gaseous TiCl(NMe2)⁻, anion of: chloro(dimethylamido)titanium
functional: ωB97M-V//ωB97X-D3(BJ)
remark: a ground state's spin is unsure
ground-state spin multiplicity (2S + 1): 2

hexagonal Mg3Pd (#194), r²SCAN geometry
functional: LAK
product of bulk resistivity and electron mean free path for current along a, with constant mean free path: 10.0 ×10⁻¹⁶ Ω m²
product of bulk resistivity and electron mean free path for current along c, with constant mean free path: 8.82 ×10⁻¹⁶ Ω m²
product of bulk resistivity and electron mean free path ρ0λ (constant λ, conductivity averaged over directions): 9.58 ×10⁻¹⁶ Ω m²

corundum (aluminum(III) oxide), substitutional fluorine on the oxygen site, charge state -1, off-site F (interstitial–vacancy-like), free-carrier scattering neglected, defect concentration 1×10²⁰ cm⁻³
functional: PBEsol (partly with r2SCAN force constants) + T-matrix and Boltzmann transport
remark: the same calculation in r2SCAN missed its lab check on dopants that give free carriers; the defect's scattering is probably a little low
average inverse relaxation time for phonon-defect scattering at 2 THz: 12 ns⁻¹
average inverse relaxation time for phonon-defect scattering at 3 THz: 300 ns⁻¹
average inverse relaxation time for phonon-defect scattering at 4 THz: 210 ns⁻¹
average inverse relaxation time for phonon-defect scattering at 6 THz: 150 ns⁻¹
average inverse relaxation time for phonon-defect scattering at 8 THz: 140 ns⁻¹
average inverse relaxation time for phonon-defect scattering at 12 THz: 170 ns⁻¹

MoSi2 (I4/mmm), C11b structure, in tension along [001], other stresses relaxed
functional: RPBE
remark: past the first instability in r2SCAN
true stress in tension at 10% strain: 27.9 GPa
true stress in tension at 12.5% strain: 30.9 GPa
true stress in tension at 15% strain: 32.6 GPa
true stress in tension at 17.5% strain: 33.4 GPa
true stress in tension at 20% strain: 33.1 GPa
true stress in tension at 22.5% strain: 32.3 GPa

clean cobalt (0001) surface, reaction Mo(NMe2)4 → C8H23MoN4* + H* (by C-H scission; Mo(NMe2)4 = tetrakis(dimethylamido)molybdenum), lateral cell area: 0.84 nm²
functional: rev-vdW-DF2//r2SCAN+rVV10
remark: r2SCAN+rVV10 missed its lab check on barriers; crowded by its periodic images
activation barrier from the adsorbed state: 0.63 eV
apparent barrier (transition state vs. separated reactants): -1.89 eV

gaseous TaF(OH), name: fluoro(hydroxo)tantalum
functional: binary-encounter-Bethe (BEB) theory on Hartree-Fock orbitals with an ωB97M-V threshold
remark: not checked against measurements; Hartree-Fock's electronic state may differ from DFT's; a ground state's spin is unsure
peak electron-impact total ionization cross section (TICS): 7.81 Å²
electron ionization (EI) cross-section peak energy: 80 eV

CNH2 adsorbed on Rh(111) precovered with 4.0 C per nm², 1.01 nm² cell
functional: rev-vdW-DF2
remark: this method missed its lab check on clean surfaces
E_f [CH4(g)/NH3(g)/H2(g) reference]: 0.80 eV
change in adsorption energy relative to the clean surface (positive = weaker binding): 0.22 eV

gas-phase bond fission of BF3(NH3) yielding BF2(NH3) + F
functional: PBE0-D3(BJ)//ωB97X-D3(BJ)
remark: not checked against measurements
bond strength (BDE, 0 K): 7.14 eV

gaseous Cu(PF3), name: (trifluorophosphine)copper
functional: ωB97X-D3(BJ)
Cu–P interatomic distance: 2.292 Å

reaction Co(tmeda)* → Co* + tmeda* on Al/Co-terminated CoAl(110), tmeda: tetramethylethylenediamine
functional: r2SCAN+rVV10//rev-vdW-DF2
remark: the same calculation in rev-vdW-DF2 missed its lab check; the energy of spin polarization is rev-vdW-DF2's; the program warned about an electronic state; no saddle was found on the path; the slab's lower magnetic state isn't used
maximum energy along the proposed reaction path, relative to the adsorbed reactant: 1.72 eV

solid Mg2(thd)2(dmamp)2, P-1 molecular crystal with 1 formula unit in the primitive unit cell
functional: rev-vdW-DF2
average Mg-O bond distance: 1.993 Å
average Mg-N bond distance: 2.254 Å
mean bridged Mg-Mg distance: 3.040 Å
shortest intermolecular H···H distance: 2.25 Å
shortest intermolecular C···C distance: 3.43 Å
smallest intermolecular C–H separation: 2.91 Å

non-crystalline SiO2 with 4.1 surface OH groups per square nanometer, HfCl4 adsorbed on a full inhibitor layer of butanoic acid (bound by nPrCOOH + OH* → C4H7O2* + H2O; 3.4 per nm²), lateral cell area: 1.45 nm²
functional: transition-state theory on ωB97M-V//r2SCAN+rVV10
remark: not checked against measurements; one patch of a glass that a learned potential made; the slab has a lower form; with estimated vibrations
Arrhenius activation energy Ea,des for desorption of the intact molecule, T = 250 °C: 1.79 eV
log10 of the rate coefficient for molecular desorption in s⁻¹ at 150 °C: -3.4
log10 of the rate coefficient for molecular desorption in s⁻¹ at 250 °C: 0.7
log10 of the rate coefficient for molecular desorption in s⁻¹ at 350 °C: 3.5

hexagonal Zr5ZnSn3 (#193), r²SCAN geometry
functional: DFT-PBEsol
average Fermi velocity: 3.21 ×10⁵ m/s

FSG dielectric (SiOF) with [F] = 7 at.% (Si36F8O68), one N2 molecule, at rest in the deepest energy well of a single cell, centered 3.04 Å from the closest atom of the undisturbed matrix, with a closest contact of 3.05 Å between N and F
functional: r2SCAN+rVV10
remark: the glass is a bond-switching model
net molecular charge (Bader): 0.00 e
intramolecular bond length: 1.113 Å
maximum host-atom displacement: 0.06 Å
host strain energy: 0.00 eV

slab model of the antipolar orthorhombic Pbca HfO2 (211) surface (free-standing, 5 cation layers), hkl for a 10.0 × 5.2 × 5.0 Å cell, ε_biax = -1.5%, bare
functional: one-shot HSE06 on r2SCAN+rVV10 orbitals and geometries
remark: not checked against measurements; the k-mesh can miss a band edge
ionisation energy (mean of both faces): 7.92 eV
electron affinity E_vac − EC (avg. of both sides): 2.36 eV
calculated Eg (counting any surface states): 5.56 eV

(2×1) Si0.5Ge0.5(100) with one hydrogen atom chemisorbed on each atom of the surface dimers, etch step (*Ge)2(*GeH)SiF + HF(g) → (*Ge)(*GeH)SiF2 + *GeH (HF breaking the Si-Ge back bond), at the silicon atom that originally has one 1.61 Å Si-F bond and 2.38, 2.39 and 2.45 Å Si-Ge bonds, losing the 2.39 Å bond, 1.22 nm² per cell
functional: HSE06-D3(BJ)//r2SCAN+rVV10
remark: its k-points omit Γ, so the gap may be too wide; one random arrangement of the alloy
calculated energy gap Eg of the thin slab with its surface states prior to the reaction: 2.03 eV
slab HOMO energy vs. vacuum before the reaction step: -5.44 eV
energy of the lowest unoccupied state of the initial slab, referenced to vacuum: -3.41 eV
calculated electronic gap of the thin slab model at the TS geometry, counting surface states: 1.97 eV
calculated post-reaction thin-slab bandgap (products adsorbed, surface states included): 2.15 eV

adsorbate-free Mo(110), C atom (bonded to H, 2 C and Ru, and to Mo of the surface; C-C 1.52 to 1.53 Å, C-Ru 2.12 Å, C-surface Mo 2.29 Å; one of 2 alike) of intact adsorbed (benzene)(1,3-cyclohexadiene)ruthenium, surface coverage 0.89 nm⁻²
functional: PBEsol ΔSCF on r2SCAN+rVV10 geometries
remark: its lab check passed, but had no case like this; partly dissociated, with a bond stretched by over 18%
binding energy Eb of the carbon 1s level with respect to the Fermi energy after calibration to one experimental line: 284.42 eV

rutile germanium(IV) oxide (#136), complex formed by the germanium vacancy and substitutional fluorine on the oxygen site, lowest formation energy configuration for each q
functional: DFT-HSE06
remark: not checked against measurements
relaxation volume for q = -2, EF at the VBM: 6.8 Å^3
V_rel (q = -2, EF = CBM): -10.1 Å^3

Ta-decorated (20-21)[1-210] symmetric tilt grain boundary in hcp Ru, substitutional (Ru replaced), solute loading 4.18 atoms per nm²
functional: PBEsol + Landauer transport
remark: the same calculation in r2SCAN missed its lab check on pure metals' clean boundaries; may not be converged
change in specific resistance relative to the clean grain boundary: 0.119 fΩ m²
resistance–area product (RA): 0.591 fΩ m²
average electron reflection coefficient: 46.9 %
areal Landauer conductance: 0.7939 ×10¹⁵ S/m²

reaction of CH3C(O)OOH with SiH(OH)(SiH3)2 in water to give CH3COOH and Si(OH)2(SiH3)2, undissociated species, c = 1 mol/L, pure H2O as implicit solvent only
functional: ωB97M-V/SMD//B3LYP-D4
remark: checked against only a few measurements
ΔG_rxn at 25 °C: -434.4 kJ/mol
change in electronic energy on reaction: -443.9 kJ/mol

the reaction Ru(acac)* + H* → Ru* + Hacac* on Al-terminated RuAl(100), Hacac: acetylacetone (enol), acac: acetylacetonate
functional: optB88-vdW//rev-vdW-DF2
remark: this method puts whole depositions too far uphill
surface reaction energy ΔE, each adsorbate in its own cell: 0.45 eV

CH2NH2(ads) → CH2(ads) + NH2(ads) on TiSi(210) (Si termination, cell axes b < c < a)
functional: optB88-vdW//rev-vdW-DF2
remark: not checked against measurements
surface reaction energy ΔE, each adsorbate in its own cell: -0.61 eV

monoclinic-phase (001) HfO2 on top of a-SiO2, Hf atom (bonded to 7 O at 2.04 to 2.48 Å; 2.5 Å from the defect's centre; 1.5 Å into the monoclinic HfO2 from the interface) at an O vacancy (charge +2; 0.2 Å into the monoclinic HfO2 from the interface) in a stack
functional: HSE06 ΔSCF
remark: atoms' shifts narrowly missed their lab check; one small model of the interface; includes a wider rearrangement of the stack; atoms move off their sites; the defect has rebonded away from its first site; not converged with the cell's size; the frozen core made Hf's shifts 21% too large in test molecules
Hf 4f CLS vs. the average BE in the defect-free m-HfO2 interior: 1.05 eV

gas-phase dissociation FeI2(CO)4⁺ (rearranged) → FeI2(CO)3⁺ (rearranged) + CO
functional: ωB97M-V//ωB97X-D3(BJ)
remark: not checked against measurements; a ground state's spin is unsure; spin-contaminated; lacks the spin-orbit correction
D(0 K): 1.47 eV

gaseous TiI, name: titanium monoiodide
functional: binary-encounter-Bethe (BEB) theory on Hartree-Fock orbitals with an ωB97M-V threshold
remark: not checked against measurements; Hartree-Fock's electronic state may differ from DFT's
peak electron-impact total ionization cross section (TICS): 10.2 Å²
electron ionization (EI) cross-section peak energy: 49 eV

clean tungsten (110) surface, reaction CH3O3S* + H2 → MeSO3H + H* at a full inhibitor layer of methanesulfonic acid (bound by MeSO3H → CH3SO3* + ½ H2; 6.1 per nm²), 10 Pa gas pressure, 1.48 nm² cell
functional: transition-state theory on rev-vdW-DF2//r2SCAN+rVV10
remark: r2SCAN+rVV10 missed its lab check on layers' densities and losses; a higher saddle may lie on the way
Ea(from adsorbed state, 250 °C) in the Arrhenius rate law: 1.08 eV
log10 k_fwd (k_fwd in s⁻¹, adsorbed reactant) at 250 °C: 0.7
log10 of the rate constant of the reverse reaction in s⁻¹ at 250 °C: 10.0
log10 of the reaction probability at 250 °C: -12.2

amorphous multicomponent oxide with In, Ga and Zn cations in a mole ratio of 4:2:3, O atom (bonded to 1 In and 2 Zn; 3.79 Å from the defect) at an O vacancy (charge +2; the missing O was bonded to 1 In, 1 Ga and 1 Zn; nearest metals Zn at 2.1 Å, Ga at 2.4 Å, In at 2.5 Å, In at 3.0 Å and Zn at 3.0 Å)
functional: LAK on r2SCAN geometries
remark: such values missed their lab check; a learned potential made the glass
¹⁷O quadrupole coupling C_Q (eQV_zz/h): -3.46 MHz

amorphous oxide of In and Zn in the atomic ratio 1:1, O atom (neighbours Zn at 2.01 Å (which has 4 O), Zn at 2.03 Å (4 O), Zn at 2.09 Å (4 O), In at 2.24 Å (5 O); 2.35 Å from the defect) at interstitial H (charge 0; as H on metal; nearest metals Zn at 1.8 Å, Zn at 1.8 Å, Zn at 2.9 Å, Zn at 3.1 Å and In at 3.6 Å)
functional: LAK on r2SCAN geometries
remark: a learned potential made the glass; this form is never the stable one in HSE06
¹⁷O isotropic hyperfine coupling constant: -60.0 MHz
smallest-magnitude principal value of the ¹⁷O hyperfine tensor: -26.0 MHz
intermediate-magnitude principal value of the ¹⁷O hyperfine tensor: -27.0 MHz
principal ¹⁷O hyperfine coupling constant of largest magnitude: -126 MHz

gaseous GeMe2Et, name: ethyldimethylgermanium
functional: binary-encounter-Bethe (BEB) theory on Hartree-Fock orbitals with an ωB97M-V threshold
remark: not checked against measurements
k_ion (Maxwellian electrons, kBT = 2 eV): 7.7e-16 m³/s
k_ion (Maxwellian electrons, kBT = 3 eV): 4.4e-15 m³/s
k_ion (Maxwellian electrons, kBT = 5 eV): 2.4e-14 m³/s
k_ion (Maxwellian electrons, kBT = 10 eV): 1.1e-13 m³/s

one oxygen atom introduced into the amorphous Ru37Ta37N26 structure, in one cell, at the highest saddle of the easiest endless path, with nearby atoms Ta 2.02, Ru 2.03, Ru 2.05, Ta 2.16, Ta 2.53 Å away, without zero-point energy
functional: PBEsol on rescaled r2SCAN geometries
remark: not checked against measurements; for H in metallic glasses such barriers are mostly above the measured ones; a learned potential made the glass
activation energy for permeation per atom relative to triplet O2 gas: -1.11 eV
diffusivity activation energy (Ea): 2.17 eV

antiparallel bilayer of WSe2 in AbA BaB stacking, site letters run upward through the stack, cations lowercase and anions uppercase
functional: DFT (LDA)
remark: not checked against measurements
vdW gap d_vdW (atomic plane to atomic plane): 3.064 Å
interlayer shear mode of rigid layers: 17.8 cm^-1
layer-breathing mode (LBM) frequency for rigid layers: 27.7 cm^-1

Ta(N(CH3)2)(NH2) adsorbed on N-terminated ε-TaN(10-11)
functional: r2SCAN+rVV10//rev-vdW-DF2
remark: the same calculation in rev-vdW-DF2 missed its lab check
formation energy relative to Ta(s), CH4(g), NH3(g) and H2(g): -0.57 eV